{"formula": "amorphous indium-gallium oxide (1:1 In:Ga)", "case": "O atom (bonded to 2 In and 1 Ga; 3.36 Å from the defect) at an O vacancy (charge +2; the missing O was bonded to 3 In and 1 Ga; nearest metals In at 2.3 Å, Ga at 2.4 Å, In at 2.6 Å, In at 2.8 Å and In at 3.8 Å)", "xc": "DFT-r2SCAN", "remark": "such values missed their lab check; a learned potential made the glass", "¹⁷O quadrupole coupling C_Q (eQV_zz/h) [MHz]": 3.30, "η (EFG)": 0.72}
{"formula": "corundum (Al2O3)", "case": "Zr(Al)–H(i) complex, charge +1, spin 1/2, about C1 symmetry, nucleus: O with 3 Al at 1.85 to 1.98 Å, 1 Zr at 2.01 Å and 1 H at 2.07 Å, 2.07 Å from the atom with the most spin, mean of 2 alike", "xc": "DFT-HSE06", "remark": "this charge is never the stable one", "local p-channel spin population (PAW-sphere projection) [electrons]": 0.029}
{"formula": "distorted cubic TaN(100) without adsorbates", "case": "surface Ta atom (bonded to 5 N, and to F of the adsorbate; 0.5 Å below the adsorbate-free surface's top heavy atom; one of 2 alike) beside reacted CF2 (split into C (on N and Ta) and 2 × F (on Ta)), coverage = 0.65/nm2", "xc": "RPBE ΔSCF on r2SCAN+rVV10 geometries", "remark": "its lab check passed, but had no case like this; the thin slab distorts; the surface is metastable, as it has a lower form; the slab is probably too thin, so it may be 0.4 eV off; its calibration, in a metal, may not carry over; other products may be lower", "binding energy of the Ta 4f7/2 photoemission line (zero at the Fermi level, calibrated using one measured line) [eV]": 24.17}
{"formula": "wet-etch step in which water, with the help of NH3(aq), cleaves the B-O bond of BF2-OSi(OH)3 (model cluster for borosilicate glass)", "case": "microsolvated by 3 extra waters, 1 mol/L etchant, associative route", "xc": "LC-ωPBE-D3(BJ)/SMD//B3LYP-D4", "remark": "this method missed its lab check; no saddle was found, so a constrained structure stands in for it", "G_rel of the 3rd TS (B-O bond-breaking step, T = 25 °C, zero at isolated reactants) [kJ/mol]": 5.5}
{"formula": "zinc-blende ZnS", "sg": "F-43m", "case": "As on Zn's site", "xc": "r2SCAN with HSE06 band edges", "remark": "the host's gap may be too narrow", "(+1/+2) thermodynamic transition level above the valence band edge [eV]": 0.33, "(+1/+2) thermodynamic transition level below the conduction band edge [eV]": 3.05, "(0/+1) thermodynamic transition level above the valence band edge [eV]": 1.96, "(0/+1) thermodynamic transition level below the conduction band edge [eV]": 1.42, "(-1/0) thermodynamic transition level above the valence band edge [eV]": 2.71, "(-1/0) thermodynamic transition level below the conduction band edge [eV]": 0.66}
{"formula": "the reaction CH3CH2CH2* → CH3CHCH2* + H* on Si/Ti-terminated C54-TiSi2(131) (axes a < b < c)", "xc": "r2SCAN+rVV10//rev-vdW-DF2", "remark": "the same calculation in rev-vdW-DF2 missed its lab check", "activation energy from the adsorbed reactant [eV]": 0.78}
{"formula": "monolayer NbOI2 in the NbOI2-type structure", "case": "at +4% strain along the metal-oxygen chain axis with the other axis held, in a form with no polar shift, on the polar form's lattice", "xc": "DFT-r2SCAN", "remark": "not checked against measurements", "energy relative to the polar phase [meV per 8-atom cell]": 434.67}
{"formula": "Mo-terminated A15 Mo3Si(001) / 7 F atoms per nm² / Mo2Si-terminated A15 Mo3Si(001) junction", "case": "stacking from bottom to top, close-packed rows parallel", "xc": "DFT-PBEsol", "remark": "the same calculation in r2SCAN missed its lab check; an idealized interface; a lower structure may exist", "W_sep,min [J/m^2]": 2.41}
{"formula": "amorphous In2O3", "case": "O atom (bonded to 4 In; 2.65 Å from the defect) at interstitial H (charge -1; as H on metal; nearest metals In at 1.9 Å, In at 2.0 Å, In at 2.8 Å, In at 3.0 Å and In at 3.3 Å)", "xc": "DFT-r2SCAN", "remark": "such values missed their lab check; a learned potential made the glass; usually not the lowest form at this charge", "¹⁷O quadrupole coupling C_Q (eQV_zz/h) [MHz]": 2.49, "η (EFG)": 0.12}
{"formula": "H-passivated Si0.5Ge0.5(100)-2×1 surface with one H atom per dimer atom", "case": "band of the bend of SiH bonded to three Ge (2 modes per cell) at the reacting site before the step Si-H* + SiMe3(NMe2) → Si-SiMe3* + HNMe2, slab model with a cell area of 1.2 nm²", "xc": "DFT-PBEsol", "remark": "not checked against measurements; one random arrangement of the alloy", "IR band intensity per simulation cell (electric field along the surface normal) [km/mol]": 0.2}
{"formula": "Mo2N thermal ALD using MoI4 first, NH3 second and H2 third, on the Mo/N-terminated β-Mo2N(001) substrate", "case": "doses: 10 Pa for 2 s then 100 Pa for 10 s then 100 Pa for 10 s, with 5 s purges", "xc": "a mean-field microkinetic model on rev-vdW-DF2 (worse than guessing on published processes)", "remark": "this model missed its lab check; the model lacks some of a nitride's states, so a lack of growth may be false; growth from the precursor alone may be false; saturation is unsure, as dense layers rebuild the surface; by-products leave only because the model's crowding weakens their binding; self-limited growth, off the film's composition", "net Mo GPC at 300 °C [atoms/nm²]": 2.4, "net N GPC at 300 °C [atoms/nm²]": 2.4}
{"formula": "GaN(0001), with three Cl for every four top Ga atoms", "case": "one impact of a neutral 15 eV Ar atom, incident along the normal, aimed at a point 0.1 Å from the highest atom, which is Cl, on a line that passes 0.13 Å from Cl 2.1 Å above the top and 0.40 Å from Ga at the top, slab at 0 K, depths below the host's highest atom, negative above it", "xc": "r2SCAN molecular dynamics", "remark": "the total energy wasn't well conserved; one trajectory, not a mean", "kinetic energy of the target slab 76.6 fs into the simulation [eV]": 5.65, "kinetic energy of the target slab 95.7 fs into the simulation [eV]": 5.42, "kinetic energy of the target slab 115.4 fs into the simulation [eV]": 5.56, "kinetic energy of the target slab 157.5 fs into the simulation [eV]": 5.69, "kinetic energy of the target slab 325.3 fs into the simulation [eV]": 4.95}